MoRu5Co intermetallic (P3m1), substitutional Cu on the Ru site (Cu_Ru) (site 4 of 10), dopant: Cu, 3.33% by DFT-PBEsol (remark: doubtful) → net spin moment of the cell 3.628 μB
CsHO (Pnma), (100) slab, 8.8 Å thick by hybrid DFT (HSE06) → computed band gap 4.0 eV
gallium aluminum arsenide (Ga4Al3As7) (R3), neutral Ga vacancy (V_Ga) (site 1 of 2), supercell of 56 atoms by DFT-PBEsol → computed widest gap near the Fermi level 0.911 eV, computed gap between filled and empty levels 0.000 eV
Co2FeSi (Fm-3m), Ga substituting for Fe, 1 in 8 by hybrid DFT (HSE06) → density of states within about 0.4 eV of the Fermi level 0.115 states/eV per atom, spin polarisation near the Fermi level 98.58 %, net spin moment of the cell 43 μB, largest spin moment on one atom 3.289 μB
Ta5Rh4Pt intermetallic (P4/mmm), (110) slab, 4.0 Å thick by r2SCAN+D3(BJ)+SOC → density of states within about 0.2 eV of the Fermi level 0.892 states/eV per atom
Y3RhNi intermetallic (P2_1/m), (010) slab, 7.9 Å thick by HISS (remark: doubtful: it includes the strain energy of another functional's geometry) → surface energy 1.1 J/m²
BaSr2GaO4F (I4/mcm) by hybrid DFT (HSE06) → lattice constant a 6.908 Å, lattice constant c 11.43 Å
SrMg2Ag intermetallic (Cmcm) by WC → density of states within about 0.2 eV of the Fermi level 0.590 states/eV per atom
ScTi2Ru3 intermetallic (P4/mmm), (110) slab, 8.7 Å thick by r2SCAN+SOC → work function 4.4 eV
Sc4Co2Cu intermetallic (R-3m), (10-11) slab, 11.2 Å thick by SG4 (remark: doubtful: it includes the strain energy of another functional's geometry) → surface energy 1.7 J/m²
Pt2AgSe3 (P-3m1) by DFT (r2SCAN) → shear modulus (Hill average) 21.91 GPa, Young's modulus (Hill average) 58.86 GPa, elastic constant C11 124.5 GPa, elastic constant C12 50.34 GPa, elastic constant C13 44.45 GPa, elastic constant C33 66.75 GPa
YNi4GaAl2 (R-3m), (10-10) surface, 5.8 Å film by DFT (LDA) (remark: doubtful: it includes the strain energy of another functional's geometry) → surface energy 2.1 J/m²
PtAg2Cu3 intermetallic (Pmmm), (110) slab, 8.8 Å thick by r2SCAN+SOC (remark: doubtful: it includes the strain energy of another functional's geometry) → surface energy 1.2 J/m²
magnesium mercury zinc selenide (MgHgZn2Se4) (Cm), substitutional Ag on the Hg site (Ag_Hg), substituted fraction x = 1/4 by PET-MAD-S 1.6 (machine-learned potential) → substitution energy 0.6 eV
NiCuSn4 intermetallic (P4/mmm), substitutional In on the Sn site (In_Sn), substituted fraction x = 1/16 by r2SCAN+SOC (remark: doubtful: it includes the strain energy of another functional's geometry) → substitution energy -0.3 eV
RhPt2Ni2Al5, (110) film, about 8 Å thick (on the ordered crystal's own axes), with Ir for the outermost Pt by DFT-PBEsol → density of states within about 0.2 eV of the Fermi level 0.448 states/eV per atom
Ga4Al2P3Sb3 (P3m1), substitutional Zn on the Ga site (Zn_Ga) (site 4 of 4), substituted fraction x = 1/12 by HISS → computed widest gap near the Fermi level 0.496 eV, computed gap between filled and empty levels 0.000 eV
gold antimonide (AuSb) (Pnma), substitutional Bi on the Sb site (Bi_Sb), substituted fraction x = 1/16 by DFT-PBEsol → density of states within about 0.4 eV of the Fermi level 0.372 states/eV per atom
LaBS3 (P21/m), (100) surface, 20.1 Å film by TASK → ionization potential 5.8 eV
ordered Mg0.4Zn0.6O (C2) by hybrid DFT (HSE06) → shear modulus (Hill average) 47.46 GPa, Young's modulus (Hill average) 127.6 GPa, Poisson's ratio (Hill average) 0.344, longitudinal speed of sound in a polycrystal 6.637 km/s, transverse speed of sound in a polycrystal 3.234 km/s, elastic Debye temperature 474.0 K
CdZn3S3Te (Cm), neutral Cd interstitial, 32-atom cell, from the pure elements by DFT-PBEsol → formation energy 2.4 eV
Ga3Al3N5P (Cm), neutral Al vacancy (V_Al) (next to 4 N), 36-atom host supercell, chemical potentials taken from the elemental phases by r2SCAN+SOC (remark: doubtful: it includes the strain energy of another functional's geometry) → formation energy 7.5 eV
hafnium gallium nitride (Hf2GaN) (P6_3/mmc) by DFT-PBEsol → density of states within about 0.4 eV of the Fermi level 0.308 states/eV per atom
TiRh2Au6 intermetallic (Immm) by PET-OMat-S (machine-learned potential) (remark: doubtful: the cell and its end members may not have kept one structure) → energy of mixing from TiRh8 and TiAu8 in the I4/mmm structure 28.52 meV/atom
Ba2UCu2Se5 (C2/m), I substituting for Se (site 3 of 3), 1 in 15 by rVV10 → net spin moment of the cell 7 μB, largest spin moment on one atom 2.096 μB
PtAg3 (I4/mmm), (100) surface, 6.1 Å film by HSE12s+SOC → computed band gap 0.0 eV
Ta4Mo3 (P6/mmm) by PET-MAD-S 1.6 (machine-learned potential) → formation energy -0.1 eV per atom
RuCo2Ni2Al5 (Cm), (11-20) surface, 6.1 Å film by DFT (r2SCAN) → mean distance to the nearest neighbour 2.456 Å, distance between the film's outermost nuclei 4.186 Å, shortest distance between two atoms 2.405 Å
BaCaMgAu2 intermetallic (I-4m2), neutral Au vacancy (V_Au), supercell of 25 atoms by OFR2 → density of states within about 0.4 eV of the Fermi level 0.648 states/eV per atom
Tl4Ga4S6TeSe (Cm) by hybrid DFT (HSE06) (remark: doubtful: it relaxed to a cell whose proportions differ from the given one's by over 8%) → computed band gap 1.5 eV
magnesium nickel oxide (Mg5NiO6) (C2/m) by mBJ → largest spin moment on one atom 1.775 μB
UOs2Si2 (Fmmm), Sb substituting for Si, 1 in 16 by DFT-PBEsol → density of states within about 0.4 eV of the Fermi level 1.232 states/eV per atom, net spin moment of the cell 0.021 μB, largest spin moment on one atom 1.569 μB